First-principles data

r²SCAN+U, at the excited state's structure run on TlLaP2S6 (#14) finished: depth of Ce³⁺'s 5d level below the conduction band = 0.60 eV
r²SCAN+U, at the excited state's structure run on Ca2AlO3Br (#129), site: Ca2 finished: depth of Ce³⁺'s 5d level below the conduction band = 1.11 eV